Computed values

Formula & Space group & System & Functional & Remark & Result \\
\hline
a-InGaZnO (In:Ga:Zn = 2:1:2) & - & O atom (bonded to 4 In; 3.29 Å from the defect) at interstitial H (charge -1; as a hydroxyl; nearest metals Ga at 2.3 Å, In at 2.4 Å, In at 2.6 Å, Zn at 2.7 Å and In at 2.9 Å) & r²SCAN & not checked against measurements; a learned potential made the glass; metals trap two of the electrons, and in HSE06 such forms are almost never as stable as charge +1; without the cell's charged background, about 0.2 eV higher per unit of positive charge; with the core hole its sign may differ & initial-state O 1s binding-energy shift (relative to its element's mean in the defect-free film) 0.34 eV; initial-state O 1s binding-energy shift (relative to the same atom without the defect) -0.32 eV \\
SrRuO$_3$/t-BaTiO$_3$ (P4mm)/SrRuO$_3$ (001) junction with RuO$_2$-terminated electrodes at zero bias (short circuit) & - & 17 cation planes thick, ending in BaO, cubic perovskite SrRuO3 strained to fit the film, abrupt single-domain model, with La in place of all the outermost cations at its top interface, polarized away from the top interface, reached by spontaneous reversal from the opposite polarity & PBEsol with a finer k-mesh on r²SCAN+rVV10 geometries & the same calculation in HSE06 missed its lab check; sensitive to spin; a band edge is near the Fermi level in r2SCAN+rVV10, so carriers may spill into the film & electron barrier (interface that the polarization points away from) 0.21 eV; electron barrier (interface that the polarization points toward) -0.01 eV; hole barrier (interface that the polarization points away from) 1.61 eV; hole barrier (interface that the polarization points toward) 1.83 eV \\
gaseous In(vinyl)⁺ & - & doublet, cation of: vinylindium & ωB97X-D3(BJ) & - & In-C distance (center to ligand) 2.281 Å \\
H$_3$PO$_4$-mediated Si–O bond scission in the SiO$_2$ model cluster Si(OH)$_3$-OSiH$_3$ in water & - & plus 3 explicit H2O, etchant conc. 1 M, proceeding associatively & PBE0-D3(BJ)/SMD//B3LYP-D4 & this method missed its lab check & Gibbs energy of the reactant complex relative to the separated reactants (25 °C) 16.7 kJ/mol; Gibbs energy of the first transition state relative to the separated reactants (Si-O forms, 25 °C) 46.9 kJ/mol; Gibbs energy of the first intermediate relative to the separated reactants (adduct, 25 °C) 41.4 kJ/mol; Gibbs energy of the second intermediate relative to the separated reactants (adduct, 25 °C) 68.3 kJ/mol; Gibbs energy of the product complex relative to the separated reactants (25 °C) 24.1 kJ/mol \\
gaseous Ru(MeCp)H & - & name: hydrido(methylcyclopentadienyl)ruthenium & binary-encounter-Bethe (BEB) theory on Hartree-Fock orbitals with an ωB97M-V threshold & not checked against measurements; Hartree-Fock's electronic state may differ from DFT's & electron-impact ionization rate coefficient (Maxwellian electrons, kT = 2 eV) 1.1e-15 m³/s; electron-impact ionization rate coefficient (Maxwellian electrons, kT = 3 eV) 6.5e-15 m³/s; electron-impact ionization rate coefficient (Maxwellian electrons, kT = 5 eV) 3.3e-14 m³/s; electron-impact ionization rate coefficient (Maxwellian electrons, kT = 10 eV) 1.5e-13 m³/s \\
α-SnO & - & Cu dopant on a Sn site (CuSn) & DD-RSH-CAM & a further charge may be stable; this method missed its lab check & only stable charge 0.00 e \\
M-phase (P21/c) HfO$_2$ (100) film with 6 layers of metal ions and vacuum on both sides & - & double-sided H$_2$O adsorption, 4 per side per 27 Å² cell & r²SCAN+rVV10 & not checked against measurements & effective coordination number in cation layer 1 (counted from the surface, mean of both faces) 6.8; effective coordination number in cation layer 2 (counted from the surface, mean of both faces) 6.8; effective coordination number in cation layer 3 (counted from the surface, mean of both faces) 6.8 \\
amorphous InGaZnO$_4$ with 6.9 OH per 100 Å² of surface & - & reaction C6H6N* + H* → aniline at a full inhibitor layer of aniline (bound by aniline + OH* → C6H6N* + H2O; 4.3 per nm²), slab cell with a surface area of 1.16 nm² & r²SCAN+rVV10 & one patch of a glass that a learned potential made; the slab has a lower form & Bader charge of the reacting O atom at the transition state -1.23 e; Bader charge of the reacting H atom at the transition state 0.55 e; Bader charge of the reacting N atom at the transition state -1.24 e \\
dissociation of adsorbed CH$_3$NH into adsorbed CH$_2$NH and H on the Co/Si-terminated CoSi(100) surface & - & - & RPBE//rev-vdW-DF2 & - & activation barrier from the adsorbed reactant 1.02 eV \\
gas-phase dissociative ionization e⁻ + Ta(NtBu)(NMe2)3 → Ta(NMe2)3 + NtBu⁺ (rearranged) + 2 e⁻ & - & - & r²SCAN-D4//ωB97X-D3(BJ) & not checked against measurements & thermochemical threshold energy at 0 K 11.99 eV \\
the fcc Ir(111) / 2 atomic planes of rock-salt TiN(001) / fcc Ir(111) junction & - & listed from the bottom up, matched at 16:11:16 surface cells, strained by up to 2.4%, each crystal's close-packed rows turned from the last one's by 4° then 4°, the two leads twinned & r²SCAN & this method missed its lab check; an idealized interface & work of adhesion (between the TiN and the upper Ir) 1.82 J/m² \\
quartz (SiO$_2$) & #154 & Sn–vacancy defect pair (SnSi–VO), spin-polarized, total moment 0 μB at charge state 0 and 1 μB at charge state -1 & r²SCAN & from an extrapolated curve; such values missed their lab check & relaxation energy (charge -1, from the geometry of charge 0) 1.66 eV; Huang Rhys factor (charge -1, from the geometry of charge 0) 66 \\
ordinary near-interfacial Si-Si bond in atomistic model 3 of SiO$_2$ on a Si(001) substrate & - & 1.6 Å into the Si from interface 1, total charge 0, reaction: Si-Si + H2 → Si-H + H-Si & r²SCAN+rVV10 & one path at one site in one model; the reactants have a lower arrangement; not checked against measurements & forward barrier 1.55 eV; reaction energy (final less initial state) -0.03 eV \\
a-HfO$_2$/ML-WSe$_2$ & - & O atom (bonded to 3 Hf at 2.06 to 2.14 Å; 6.4 Å into the amorphous HfO2 from the interface) in a stack & HSE06 ΔSCF on HSE06+D3(BJ) geometries & atoms' shifts narrowly missed their lab check; one small model of the interface & core-level O 1s binding-energy shift (relative to the mean line inside the amorphous HfO2) 0.33 eV \\
Ru_Cu defect 5.4 Å below the Cu(100) surface & - & - & BEEF-vdW on rescaled rev-vdW-DF2 geometries & the same calculation in rev-vdW-DF2 missed its lab check on pure metals & substitution energy (Ru taken from solid Ru, Cu returned to solid Cu) 0.91 eV \\
gaseous Pd(allyl)F⁺ & - & doublet, cation of: (allyl)fluoropalladium & ωB97X-D3(BJ) & - & zero-point energy 2.006 eV \\
ferroelectric LiTaO$_3$ & - & Ga dopant on a Ta site (GaTa) & HSE06 & - & distance from the Ga atom to its nearest neighbour, O (charge +3) 1.79 Å; displacement of the Ga atom from the lattice site (charge +3) 1.50 Å; distance from the Ga atom to its nearest neighbour, O (charge -2) 1.94 Å; displacement of the Ga atom from the lattice site (charge -2) 0.01 Å \\
diamond cubic Si & Fd-3m & Cu on Si's site, charge 0, spin 1/2, about Cs symmetry, nucleus: Si with 1 Cu at 2.28 Å and 3 Si at 2.32 to 2.37 Å, 3.8 Å from the atom with the most spin & PBEsol on HSE06 geometries & not the lowest state that a search found; not HSE06's ground state; a mean over unlike nuclei or directions; may be spin-contaminated; sensitive to the k-mesh; rough, as it's sensitive to the k-mesh; the isotropic part lacks core polarization & isotropic ²⁹Si hyperfine coupling a -5.73 MHz; axial ²⁹Si hyperfine coupling b (A∥ = a + 2b) -2.03 MHz \\
gaseous InMe2(SiCl3) & - & name: dimethyl(trichlorosilyl)indium & ωB97M-V//ωB97X-D3(BJ) & - & Cl 3p share of the orbital emptied by vertical ionization 31 %; C 2p share of the orbital emptied by vertical ionization 18 %; Si 3p share of the orbital emptied by vertical ionization 17 %; In 5p share of the orbital emptied by vertical ionization 16 %; Si 3s share of the orbital emptied by vertical ionization 9 %; share of the orbital emptied by vertical ionization that lies outside the free atoms' occupied shells 6 % \\
interstitial O$_2$ molecule in 5:1:3 amorphous In-Ga-Zn oxide (ratio In:Ga:Zn) & - & at a site beside a void where it rests at charge 0 as a triplet O2 molecule, with O bonded to Zn at 2.47 Å, In at 2.64 Å, and O bonded to Zn at 2.40 Å, Fermi level at the conduction band minimum, against O2 gas & HSE06 (relaxed in HSE06) & a learned potential made the glass; not checked against measurements, and a related check on crystals missed; without dispersion; one site in one model & formation energy (charge 0) 1.81 eV; formation energy (charge -2) 0.40 eV \\
free-standing ZrO$_2$ slab (parent phase: polar orthorhombic Pca21, orientation: (111), cation layers: 5) & - & polar axis along c, 2 O replaced by NH on each surface per 46 Å² cell & r²SCAN+rVV10 & not checked against measurements & change from the bulk in the spacing between cation layers 1 and 2 (counted from the polarization's positive face) 0.2 %; change from the bulk in the spacing between cation layers 2 and 3 (counted from the polarization's positive face) 0.7 %; change from the bulk in the spacing between cation layers 3 and 4 (counted from the polarization's positive face) 0.7 %; change from the bulk in the spacing between cation layers 4 and 5 (counted from the polarization's positive face) -1.8 % \\
Be-substituted rocksalt MgO (4 Be_Mg per 16-f.u. cell) & - & single quasirandom supercell with P1 symmetry at zero stress, pseudocubic axes a, b, c from shortest to longest & PBEsol on r²SCAN+rVV10 geometries & this method missed its lab check & optical permittivity along a 3.17; optical permittivity along b 3.18; optical permittivity along c 3.17 \\
Cu in place of one Si atom in the top plane of the Mo/Si-terminated tetragonal MoSi2(110) surface & - & - & r²SCAN+rVV10 on rescaled rev-vdW-DF2 geometries & the same calculation in rev-vdW-DF2 missed its lab check on pure metals & substitution energy (Cu taken from solid Cu, Si returned to solid Si) 0.58 eV \\
gas-phase reaction SeF → Se + F & - & - & r²SCAN-D4//PBE0-D3(BJ) & - & bond dissociation enthalpy at 298 K 338.4 kJ/mol \\
dissociation of gaseous Fe(NO) into Fe and NO & - & - & PBE0-D3(BJ)//ωB97X-D3(BJ) & not checked against measurements; a ground state's spin is unsure & bond dissociation energy at 0 K 1.36 eV \\
Ni1 Si1 & #62 & (100) facet, outer planes as cut: Si/Ni/Ni/Si at depths of 0.0/0.9/1.0/1.9 Å, axes: 5.2 × 3.4 × 5.6 Å & rev-vdW-DF2 & not checked against measurements & surface energy 2.34 J/m² \\
Al1 Mo3 & #223 & O at an interstitial site (O$_{\mathrm{i}}$), p(H$_2$O) = p(H$_2$) = 1 bar, assuming no compound formation & RPBE on rescaled r²SCAN geometries & not checked against measurements & log10 of the solubility in O atoms per host atom (100 °C) -36.7; log10 of the solubility in O atoms per host atom (400 °C) -21.1; log10 of the solubility in O atoms per host atom (800 °C) -13.6 \\
the gas-phase abstraction Ga(CH3)3 + Cl → Ga(CH2)(CH3)2 + HCl & - & - & ωB97X-D3(BJ) & - & C-H distance (reacting bond in the first reactant) 1.10 Å; C-H Mayer bond order (reacting bond in the first reactant) 0.95; Hirshfeld charge on the Ga in the first reactant 0.52 e; Hirshfeld charge on the C at the reaction site in the first reactant -0.29 e \\
Al-terminated θ-CuAl2(110) / 7 atomic planes of Ti-terminated rock-salt TiN(111) / Al-terminated θ-CuAl2(110) junction & - & stack listed bottom to top, 7:19:7 surface unit cells, maximum strain 1.8%, twist between close-packed rows of successive crystals 10° then 10° & PBEsol + Landauer transport & the same calculation in r2SCAN missed its lab check on sharp joins of pure metals; an idealized interface; may not be converged & specific resistance 5.04 fΩ m²; mean electron reflection probability 82.4 %; Landauer conductance per area 0.1636 ×10¹⁵ S/m² \\
electron-impact fragmentation of InFBr gas into the cation InBr⁺ and the atomic anion F⁻ & - & - & CCSD(T)//ωB97X-D3(BJ) & not checked against measurements & thermochemical threshold energy at 0 K 8.64 eV \\
Al & #225 & Zn_Al at the ISF on the (111) plane & PBEsol on rescaled r²SCAN geometries (VASP) & not checked against measurements & segregation energy (on the site nearest the fault plane, negative if bound) 0.008 eV; segregation energy (on the lowest site near the fault, negative if bound) -0.010 eV \\
IrIn3 & Pnma & r2SCAN structure, axes c < a < b & PBEsol & - & product ρλ of resistivity and mean free path (constant mean free path, along a) 21.6 ×10⁻¹⁶ Ω m²; product ρλ of resistivity and mean free path (constant mean free path, along b) 20.6 ×10⁻¹⁶ Ω m²; product ρλ of resistivity and mean free path (constant mean free path, along c) 20.2 ×10⁻¹⁶ Ω m²; product ρλ of resistivity and mean free path (constant mean free path, from the conductivity's mean over directions) 20.8 ×10⁻¹⁶ Ω m² \\